{"formula": "monoclinic Hf2ZrSSe5", "sg": "Cm, monoclinic", "xc": "r²SCAN+D3(BJ)", "mean distance from Hf to its 6 nearest neighbours [Å]": 2.646}